Relaxed structures from a DFT study of the reaction O-H* + ZrCp(NMe2)3 → O-Zr(C5H5)(NMe2)2* + HNMe2 (first ligand exchange) on Si(100)-(2×1), with one OH and one H on each dimer, and every OH on the same side of the row

They can include metastable forms, forms that only their symmetry keeps from distorting, and reference structures, such as a clean host or a free molecule. Many lattices were held, and may come from another functional. Learned potentials proposed many of the starting structures, and made any amorphous part.

A slab (11 C, 47 H, 3 N, 4 O, 56 Si and 1 Zr atoms), relaxed in r2SCAN+rVV10 with the first 32 atoms held:
122
Lattice="10.8715 0 0 0 10.8715 0 0 0 32.5" pbc="T T F"
H 0.806 0.806 6.006
H 6.239 0.804 6
H 1.912 1.912 6.006
H 7.35 1.914 6
H 3.524 3.524 6.006
H 8.957 3.522 6
H 4.63 4.63 6.006
H 10.068 4.632 6
H 0.804 6.239 6
H 6.242 6.242 6.006
H 7.348 7.348 6.006
H 1.914 7.35 6
H 3.522 8.957 6
H 8.959 8.959 6.006
H 4.632 10.068 6
H 10.066 10.066 6.006
Si 0 0 6.928
Si 5.436 0 6.928
Si 2.718 2.718 6.928
Si 8.154 2.718 6.928
Si 0 5.436 6.928
Si 5.436 5.436 6.928
Si 2.718 8.154 6.928
Si 8.154 8.154 6.928
Si 4.077 1.359 8.287
Si 9.513 1.359 8.287
Si 1.359 4.077 8.287
Si 6.795 4.077 8.287
Si 4.077 6.795 8.287
Si 9.513 6.795 8.287
Si 1.359 9.513 8.287
Si 6.795 9.513 8.287
Si 8.133 0.026 9.644
Si 5.467 2.704 9.643
Si 10.846 2.737 9.641
Si 8.17 5.402 9.639
Si 2.699 5.46 9.643
Si 0.029 8.142 9.642
Si 5.411 8.175 9.639
Si 2.729 10.847 9.643
Si 1.337 1.346 10.924
Si 4.091 4.09 10.921
Si 6.783 6.78 10.908
Si 9.527 9.53 10.92
Si 6.806 1.371 11.081
Si 9.501 4.06 11.077
Si 1.367 6.805 11.073
Si 4.071 9.51 11.07
Si 2.748 2.684 12.193
Si 8.185 8.118 12.18
Si 10.847 0.021 12.294
Si 5.431 5.452 12.275
Si -0.001 5.43 12.436
Si 5.443 10.869 12.445
Si 8.166 2.704 12.516
Si 2.725 8.158 12.488
Si 1.438 3.983 13.619
Si 6.893 9.417 13.61
Si 4.014 1.409 13.709
Si 6.731 4.151 13.74
Si 9.451 6.846 13.694
Si 1.292 9.586 13.731
Si 4.145 6.752 13.789
Si 9.558 1.283 13.851
Si 2.22 0.508 14.939
Si 0.548 2.261 14.949
Si 4.908 3.227 14.903
Si 3.172 4.903 14.898
Si 7.658 5.956 14.932
Si 5.984 7.707 14.941
Si 10.373 8.63 14.911
Si 8.592 10.277 14.985
H 2.6 0.153 16.341
H 5.208 2.874 16.32
H 8.052 5.616 16.335
H 10.762 8.202 16.29
O 2.522 5.148 16.428
O 0.266 2.858 16.484
O 5.683 8.289 16.472
O 7.903 10.396 16.469
H 0.851 3.595 16.712
H 6.295 9.014 16.696
H 3.053 5.666 17.042
H 8.826 2.874 17.093
H 7.597 1.646 17.424
H 7.127 3.346 17.378
H 8.462 10.494 17.367
H 0.082 10.402 17.524
H 4.895 0.292 17.593
C 7.929 2.663 17.693
H 10.576 1.14 18.163
H 5.429 1.853 18.239
H 9.527 8.482 18.179
C 10.553 0.072 18.397
C 5.076 0.859 18.521
N 9.194 10.51 18.705
H 9.556 4.385 18.93
H 4.103 0.983 19.023
C 9.16 9.086 19.021
N 8.201 2.784 19.121
H 5.242 9.124 19.062
H 7.874 4.863 19.192
H 8.133 8.764 19.228
H 0.376 10.754 19.231
N 6.033 0.188 19.381
C 8.634 4.114 19.467
Zr 7.9 0.922 19.866
H 9.783 8.84 19.896
C 5.48 9.818 19.883
H 4.548 9.989 20.448
H 8.82 4.195 20.539
H 6.184 9.311 20.55
H 10.41 10.712 21.539
H 10.069 2.495 21.661
C 9.488 0.353 21.779
C 9.31 1.75 21.853
H 8.057 9.543 22.087
C 8.244 10.609 22.065
C 7.952 2.002 22.171
C 7.295 0.757 22.314
H 7.494 2.976 22.281
H 6.25 0.611 22.547

A slab (11 C, 47 H, 3 N, 4 O, 56 Si and 1 Zr atoms), relaxed in r2SCAN+rVV10 with the first 32 atoms held:
122
Lattice="10.8715 0 0 0 10.8715 0 0 0 32.5" pbc="T T F"
H 0.806 0.806 6.006
H 6.239 0.804 6
H 1.912 1.912 6.006
H 7.35 1.914 6
H 3.524 3.524 6.006
H 8.957 3.522 6
H 4.63 4.63 6.006
H 10.068 4.632 6
H 0.804 6.239 6
H 6.242 6.242 6.006
H 7.348 7.348 6.006
H 1.914 7.35 6
H 3.522 8.957 6
H 8.959 8.959 6.006
H 4.632 10.068 6
H 10.066 10.066 6.006
Si 0 0 6.928
Si 5.436 0 6.928
Si 2.718 2.718 6.928
Si 8.154 2.718 6.928
Si 0 5.436 6.928
Si 5.436 5.436 6.928
Si 2.718 8.154 6.928
Si 8.154 8.154 6.928
Si 4.077 1.359 8.287
Si 9.513 1.359 8.287
Si 1.359 4.077 8.287
Si 6.795 4.077 8.287
Si 4.077 6.795 8.287
Si 9.513 6.795 8.287
Si 1.359 9.513 8.287
Si 6.795 9.513 8.287
Si 8.133 0.026 9.643
Si 5.465 2.707 9.646
Si 10.847 2.737 9.642
Si 8.17 5.4 9.639
Si 2.7 5.459 9.643
Si 0.032 8.141 9.641
Si 5.411 8.175 9.639
Si 2.726 10.847 9.644
Si 1.334 1.345 10.929
Si 4.091 4.094 10.929
Si 6.782 6.777 10.906
Si 9.531 9.53 10.916
Si 6.806 1.372 11.079
Si 9.5 4.058 11.077
Si 1.371 6.803 11.075
Si 4.068 9.51 11.068
Si 2.746 2.684 12.198
Si 8.191 8.112 12.168
Si 10.84 0.021 12.299
Si 5.428 5.46 12.285
Si 0 5.428 12.434
Si 5.442 10.866 12.437
Si 8.168 2.699 12.519
Si 2.729 8.156 12.493
Si 1.433 3.982 13.626
Si 6.901 9.416 13.583
Si 4.018 1.406 13.71
Si 6.732 4.151 13.738
Si 9.456 6.845 13.69
Si 1.288 9.579 13.728
Si 4.15 6.764 13.815
Si 9.541 1.265 13.863
Si 2.218 0.504 14.929
Si 0.539 2.249 14.943
Si 4.906 3.231 14.9
Si 3.168 4.905 14.902
Si 7.661 5.956 14.927
Si 6.01 7.728 14.946
Si 10.361 8.637 14.904
Si 8.555 10.265 15.024
H 2.592 0.155 16.337
H 5.201 2.893 16.325
H 8.057 5.608 16.33
H 10.758 8.196 16.281
O 2.521 5.133 16.441
O 0.27 2.821 16.498
O 5.81 8.365 16.472
O 7.916 10.343 16.499
H 6.476 9.082 16.614
H 0.86 3.554 16.726
H 8.892 2.738 17.118
H 3.061 5.641 17.055
H 7.146 3.09 17.275
H 5.024 0.01 17.439
H 7.739 1.429 17.394
C 7.973 2.48 17.661
H 0.276 10.196 17.681
H 8.737 10.324 17.714
H 10.581 0.973 18.015
H 5.488 1.613 18.033
C 5.14 0.627 18.342
H 9.807 8.293 18.336
C 10.633 10.829 18.415
N 9.278 10.316 18.678
H 4.143 0.75 18.794
H 9.416 4.329 18.941
H 5.365 8.926 18.953
N 8.146 2.66 19.101
H 7.699 4.715 19.119
C 9.301 8.905 19.091
H 8.276 8.537 19.192
N 6.065 0.015 19.281
H 0.358 10.84 19.333
C 8.487 4.018 19.442
Zr 7.873 0.803 19.821
C 5.53 9.633 19.779
H 9.823 8.786 20.046
H 4.564 9.783 20.289
H 8.621 4.125 20.521
H 6.215 9.162 20.491
H 10.378 10.656 21.579
H 9.951 2.429 21.673
C 9.431 0.269 21.776
C 9.21 1.661 21.843
H 8.043 9.415 22.046
C 8.198 10.486 22.025
C 7.835 1.87 22.11
C 7.212 0.603 22.237
H 7.342 2.829 22.201
H 6.164 0.426 22.436

A slab (11 C, 47 H, 3 N, 4 O, 56 Si and 1 Zr atoms), relaxed in r2SCAN+rVV10 with the first 32 atoms held:
122
Lattice="10.8715 0 0 0 10.8715 0 0 0 32.5" pbc="T T F"
H 0.806 0.806 6.006
H 6.239 0.804 6
H 1.912 1.912 6.006
H 7.35 1.914 6
H 3.524 3.524 6.006
H 8.957 3.522 6
H 4.63 4.63 6.006
H 10.068 4.632 6
H 0.804 6.239 6
H 6.242 6.242 6.006
H 7.348 7.348 6.006
H 1.914 7.35 6
H 3.522 8.957 6
H 8.959 8.959 6.006
H 4.632 10.068 6
H 10.066 10.066 6.006
Si 0 0 6.928
Si 5.436 0 6.928
Si 2.718 2.718 6.928
Si 8.154 2.718 6.928
Si 0 5.436 6.928
Si 5.436 5.436 6.928
Si 2.718 8.154 6.928
Si 8.154 8.154 6.928
Si 4.077 1.359 8.287
Si 9.513 1.359 8.287
Si 1.359 4.077 8.287
Si 6.795 4.077 8.287
Si 4.077 6.795 8.287
Si 9.513 6.795 8.287
Si 1.359 9.513 8.287
Si 6.795 9.513 8.287
Si 8.134 0.026 9.643
Si 5.466 2.707 9.645
Si 10.847 2.737 9.642
Si 8.17 5.4 9.639
Si 2.7 5.459 9.643
Si 0.032 8.141 9.641
Si 5.411 8.175 9.639
Si 2.726 10.847 9.643
Si 1.333 1.344 10.928
Si 4.091 4.094 10.927
Si 6.783 6.777 10.906
Si 9.531 9.53 10.917
Si 6.807 1.372 11.079
Si 9.5 4.058 11.077
Si 1.371 6.803 11.074
Si 4.069 9.51 11.067
Si 2.746 2.684 12.195
Si 8.191 8.113 12.169
Si 10.84 0.021 12.3
Si 5.429 5.459 12.285
Si -0.001 5.428 12.433
Si 5.443 10.866 12.437
Si 8.169 2.699 12.519
Si 2.729 8.157 12.492
Si 1.434 3.982 13.621
Si 6.901 9.416 13.585
Si 4.017 1.406 13.706
Si 6.733 4.15 13.738
Si 9.456 6.845 13.69
Si 1.289 9.579 13.728
Si 4.151 6.765 13.812
Si 9.542 1.266 13.866
Si 2.22 0.505 14.928
Si 0.543 2.251 14.941
Si 4.904 3.231 14.896
Si 3.168 4.905 14.895
Si 7.662 5.955 14.926
Si 6.01 7.727 14.947
Si 10.362 8.637 14.904
Si 8.556 10.264 15.026
H 2.596 0.157 16.336
H 5.189 2.896 16.323
H 8.057 5.609 16.33
H 10.757 8.199 16.283
O 2.527 5.132 16.436
O 0.28 2.83 16.495
O 5.809 8.361 16.474
O 7.92 10.34 16.502
H 6.477 9.075 16.618
H 0.875 3.562 16.719
H 8.885 2.741 17.049
H 3.065 5.649 17.044
H 7.14 3.093 17.218
H 7.738 1.435 17.365
H 5.029 10.861 17.47
C 7.972 2.492 17.607
H 0.287 10.223 17.657
H 8.751 10.343 17.713
H 10.597 1.005 17.98
H 5.487 1.612 18.012
C 5.151 0.632 18.354
H 9.839 8.329 18.366
C 10.652 10.864 18.389
N 9.3 10.354 18.672
H 4.158 0.761 18.814
H 9.422 4.374 18.833
N 8.162 2.702 19.041
H 7.705 4.754 19.02
H 5.418 8.949 19.016
C 9.33 8.952 19.111
H 8.308 8.58 19.221
H 0.385 0.014 19.301
N 6.093 0.055 19.299
C 8.5 4.069 19.35
Zr 7.903 0.862 19.803
C 5.578 9.676 19.826
H 9.856 8.853 20.067
H 4.613 9.823 20.338
H 8.643 4.198 20.425
H 6.273 9.23 20.544
H 10.439 10.766 21.545
H 10.009 2.54 21.576
C 9.495 0.383 21.745
C 9.273 1.776 21.78
C 8.267 10.605 22.032
C 7.902 1.99 22.064
H 7.409 2.95 22.137
H 8.115 9.535 22.084
C 7.283 0.726 22.234
H 6.239 0.553 22.455

A slab (11 C, 47 H, 3 N, 4 O, 56 Si and 1 Zr atoms), relaxed in r2SCAN+rVV10 with the first 32 atoms held:
122
Lattice="10.8715 0 0 0 10.8715 0 0 0 32.5" pbc="T T F"
H 0.806 0.806 6.006
H 6.239 0.804 6
H 1.912 1.912 6.006
H 7.35 1.914 6
H 3.524 3.524 6.006
H 8.957 3.522 6
H 4.63 4.63 6.006
H 10.068 4.632 6
H 0.804 6.239 6
H 6.242 6.242 6.006
H 7.348 7.348 6.006
H 1.914 7.35 6
H 3.522 8.957 6
H 8.959 8.959 6.006
H 4.632 10.068 6
H 10.066 10.066 6.006
Si 0 0 6.928
Si 5.436 0 6.928
Si 2.718 2.718 6.928
Si 8.154 2.718 6.928
Si 0 5.436 6.928
Si 5.436 5.436 6.928
Si 2.718 8.154 6.928
Si 8.154 8.154 6.928
Si 4.077 1.359 8.287
Si 9.513 1.359 8.287
Si 1.359 4.077 8.287
Si 6.795 4.077 8.287
Si 4.077 6.795 8.287
Si 9.513 6.795 8.287
Si 1.359 9.513 8.287
Si 6.795 9.513 8.287
Si 8.129 0.022 9.643
Si 5.468 2.691 9.645
Si 10.847 2.74 9.636
Si 8.171 5.41 9.643
Si 2.7 5.456 9.636
Si 0.018 8.145 9.646
Si 5.416 8.179 9.638
Si 2.736 10.849 9.645
Si 1.343 1.356 10.918
Si 4.089 4.08 10.91
Si 6.792 6.798 10.917
Si 9.506 9.526 10.933
Si 6.799 1.348 11.091
Si 9.498 4.055 11.071
Si 1.37 6.804 11.059
Si 4.092 9.522 11.074
Si 2.746 2.692 12.205
Si 5.437 5.442 12.24
Si 8.156 8.144 12.24
Si 10.842 0.031 12.266
Si 0.003 5.428 12.417
Si 8.163 2.686 12.503
Si 2.743 8.155 12.455
Si 5.457 10.853 12.5
Si 1.429 3.997 13.627
Si 4.012 1.422 13.73
Si 6.727 4.135 13.705
Si 4.164 6.748 13.74
Si 9.463 6.831 13.684
Si 1.308 9.592 13.667
Si 9.56 1.276 13.838
Si 6.887 9.411 13.757
Si 2.184 0.512 14.906
Si 0.538 2.262 14.934
Si 4.896 3.269 14.899
Si 3.169 4.942 14.873
Si 7.684 5.903 14.905
Si 10.426 8.617 14.857
Si 5.983 7.608 15.004
Si 8.665 10.289 15.062
H 4.729 10.291 16.049
H 6.189 0.416 16.108
H 0.058 8.193 16.201
H 2.462 0.143 16.326
H 5.209 3.002 16.332
H 8.071 5.518 16.297
O 2.578 5.249 16.416
O 0.301 2.804 16.496
H 7.419 1.876 16.585
O 5.62 7.851 16.59
O 8.259 10.475 16.62
C 5.342 0.069 16.697
H 0.881 3.542 16.727
H 8.841 2.918 16.772
H 4.715 0.935 16.951
H 3.163 5.773 16.975
H 5.852 8.713 17.061
C 7.965 2.501 17.289
H 9.813 9.421 17.434
H 7.309 3.343 17.561
H 8.243 7.71 17.665
H 9.89 7.063 17.804
H 3.861 9.32 17.897
N 5.765 10.224 17.897
C 9.152 7.722 18.276
N 9.649 9.103 18.388
N 8.368 1.761 18.48
H 0.813 8.544 18.603
C 4.527 9.862 18.586
Zr 7.778 10.653 18.638
H 9.891 3.159 18.801
H 3.97 10.751 18.926
C 0.064 9.182 19.09
H 0.419 10.215 19.076
H 8.912 7.327 19.264
C 9.064 2.688 19.351
H 4.704 9.214 19.442
H 8.402 3.501 19.698
H 10.829 8.86 20.126
H 9.487 2.196 20.226
H 6.299 8.495 20.549
H 5.344 0.155 20.725
C 6.874 9.396 20.715
C 6.375 10.721 20.813
H 8.928 8.6 20.924
C 8.266 9.45 20.898
C 7.462 0.708 21.045
H 7.401 1.781 21.149
C 8.643 10.801 21.07
H 9.65 0.288 21.233
